Simulation summary

Crystal; Space group; Theory; Result
intermetallic SrAuZnSn2; I-4m2, #119; DFT-r2SCAN; "mean Bader basin volume (Sr) 20.8 Å³; mean Bader basin volume (Au) 28.1 Å³; mean Bader basin volume (Zn) 18.7 Å³; mean Bader basin volume (Sn) 28.6 Å³"
C8H6O5Pb; P2_1/c, #14; r2SCAN+rVV10; "mean Bader basin volume (Pb) 22.3 Å³; mean Bader basin volume (H) 4.6 Å³; mean Bader basin volume (C) 9.1 Å³; mean Bader basin volume (O) 15.9 Å³"
intermetallic Sr3Pd3Zn; Cmcm, #63; DFT-r2SCAN; "mean Bader basin volume (Sr) 20.9 Å³; mean Bader basin volume (Pd) 30.3 Å³; mean Bader basin volume (Zn) 21.8 Å³"
PdPt4Au4; I4/mmm; DFT-r2SCAN; "mean Bader basin volume (Pd) 14.7 Å³; mean Bader basin volume (Pt) 16.3 Å³; mean Bader basin volume (Au) 16.4 Å³"
Ba2Ce3S8 (barium cerium sulfide); C2/m, #12; r2SCAN+rVV10; "mean Bader basin volume (Ba) 29.2 Å³; mean Bader basin volume (Ce) 18.7 Å³; mean Bader basin volume (S) 35.4 Å³"
Cu6ZnGa3; P21/m; DFT-r2SCAN; "mean Bader basin volume (Cu) 12.3 Å³; mean Bader basin volume (Zn) 12.3 Å³; mean Bader basin volume (Ga) 13.5 Å³"
KCuSbI6; C2; r2SCAN+U+rVV10; "mean Bader basin volume (K) 25.7 Å³; mean Bader basin volume (Cu) 17.1 Å³; mean Bader basin volume (Sb) 22.0 Å³; mean Bader basin volume (I) 49.6 Å³"
AsSn3Te2; C2/c, #15; r2SCAN+rVV10; "mean Bader basin volume (Sn) 24.4 Å³; mean Bader basin volume (As) 28.1 Å³; mean Bader basin volume (Te) 35.3 Å³"
KNaYF5 (potassium sodium yttrium fluoride); C2/c, #15; DFT-r2SCAN; "mean Bader basin volume (K) 21.8 Å³; mean Bader basin volume (Na) 9.0 Å³; mean Bader basin volume (Y) 12.4 Å³; mean Bader basin volume (F) 19.6 Å³"
AgZr4S8 (silver zirconium sulfide); R-3m, #166; DFT-r2SCAN; "mean Bader basin volume (Ag) 19.0 Å³; mean Bader basin volume (Zr) 12.5 Å³; mean Bader basin volume (S) 28.9 Å³"
intermetallic ScNbPd2Sn2; Pmn2_1, #31; DFT-r2SCAN; "mean Bader basin volume (Sc) 11.7 Å³; mean Bader basin volume (Nb) 16.4 Å³; mean Bader basin volume (Pd) 23.0 Å³; mean Bader basin volume (Sn) 24.8 Å³"
intermetallic Mg3Au4In7; C2/m, #12; DFT-r2SCAN; "mean Bader basin volume (Mg) 7.2 Å³; mean Bader basin volume (Au) 29.5 Å³; mean Bader basin volume (In) 24.5 Å³"
intermetallic LaAu3; Fm-3m, #225; DFT-r2SCAN; "mean Bader basin volume (La) 19.6 Å³; mean Bader basin volume (Au) 23.3 Å³"
La2YRh4As3 (lanthanum yttrium rhodium arsenide); P-4m2, #115; DFT-r2SCAN; "mean Bader basin volume (La) 21.1 Å³; mean Bader basin volume (Y) 14.8 Å³; mean Bader basin volume (Rh) 20.1 Å³; mean Bader basin volume (As) 19.8 Å³"
intermetallic BaAu2Sn4; P4_2/mnm, #136; DFT-r2SCAN; "mean Bader basin volume (Ba) 27.4 Å³; mean Bader basin volume (Au) 27.8 Å³; mean Bader basin volume (Sn) 25.7 Å³"
InF (indium monofluoride); Aem2, #39; r2SCAN+rVV10; "mean Bader basin volume (In) 24.8 Å³; mean Bader basin volume (F) 13.3 Å³"